Computed values

Formula	System	Theory	Remark	Result
amorphous ZnSnO3	reaction Sn-O + NH3 → Sn-NH2 + H-O of one molecule with one Sn-O bond, mean over 3 typical bonds	r2SCAN on r2SCAN+rVV10 geometries	the same calculation in r2SCAN+rVV10 missed its lab check on reaction energies; a learned potential made the glass; the search is unsure in glasses with a metal; at some sites the attacked bond doesn't fully break; at some sites the energy may include a settling of the glass; at some sites it includes a lasting rearrangement of the glass	energy change on reaction, starting from the free gas and the gas-free glass (negative when favoured) 1.82 eV
reaction Ti(CH3CH(CH2)O)(CH3CH(CH3)O)3* → Ti(CH3CH(CH3)O)3* + CH3CH(CH2)O* on Si/Ti-terminated C54-TiSi2(131) (axes a < b < c)	-	rev-vdW-DF2	this method puts whole depositions too far uphill	surface reaction energy ΔE, each adsorbate in its own cell -1.42 eV
surface reaction CH₃OH_ads → CH₃_ads + OH_ads on Ru(0001) with a F precoverage of 11.8 × 10¹⁴ atoms/cm²	surface cell area 1.02 nm²	RPBE//rev-vdW-DF2	not checked against measurements	surface reaction energy ΔE, each adsorbate in its own cell 1.56 eV
CCCHCHCO(ads) → CCHCHCC(ads) + O(ads) on the Rh(100) surface	-	optB88-vdW//rev-vdW-DF2	not checked against measurements	surface reaction energy ΔE, each adsorbate in its own cell 0.45 eV